| formula | system | theory | remark | Bader charge of the attacked P [e] | Bader charge of the leaving O [e] | Bader charge of the molecule's O [e] | Bader charge of the transferred H [e] |
|---|---|---|---|---|---|---|---|
| amorphous Si$_{28}$B$_{6}$P$_{4}$O$_{75}$ (BPSG, 3 B : 2 P : 14 Si) | reaction P-O + CH3OH → P-OCH3 + H-O of one molecule with one P-O bond, one 1.58 Å bond selected for a low-lying TS, attacked P [4 O], leaving O [1 P, 1 Si], angle 137° to the bond, at the saddle point | r²SCAN+rVV10 | the glass is a bond-switching model; other bonds change too; the highest of 2 saddles; the H passes by way of another atom; a higher saddle may lie on the way | 3.76 | -1.51 | -1.36 | 0.68 |